Computed values

DFT (r2SCAN) run on Pt₆NiTi (space group P4/mmm, No. 123) finished: average Ti Bader charge = 1.70 e, average Ni Bader charge = 0.54 e, average Pt Bader charge = -0.37 e
r2SCAN+rVV10 run on O₂SnF₅ (space group C2, No. 5) finished: average Sn Bader charge = 2.84 e, average O Bader charge = 0.30 e, average F Bader charge = -0.69 e
r2SCAN+rVV10 run on C8H13ClN2O4Pd (space group P21/m) finished: average N Bader charge = -1.35 e, average H Bader charge = 0.10 e, average Pd Bader charge = 0.62 e, average C Bader charge = 0.22 e, average O Bader charge = -1.06 e, average Cl Bader charge = 3.30 e
DFT (r2SCAN) run on AuPt₂Ca₈ (space group Cm, No. 8) finished: average Ca Bader charge = 1.13 e, average Pt Bader charge = -3.24 e, average Au Bader charge = -2.58 e
r2SCAN+rVV10 run on C₁₀H₈Br₂CdCl₂N₂ (space group P2₁/c, No. 14) finished: average N Bader charge = -1.33 e, average H Bader charge = 0.11 e, average Cd Bader charge = 1.15 e, average C Bader charge = 0.23 e, average Br Bader charge = -0.62 e, average Cl Bader charge = -0.23 e
DFT (r2SCAN) run on Ga₃Au₂Zr₂ (space group Cmcm, No. 63) finished: average Zr Bader charge = 1.39 e, average Au Bader charge = -0.82 e, average Ga Bader charge = -0.38 e
DFT (r2SCAN) run on In₂AuSr (space group P2₁/m, No. 11) finished: average Sr Bader charge = 1.38 e, average Au Bader charge = -1.10 e, average In Bader charge = -0.14 e
DFT (r2SCAN) run on Ba3V4O13 (space group C2/c) finished: average Ba Bader charge = 1.69 e, average V Bader charge = 2.24 e, average O Bader charge = -1.08 e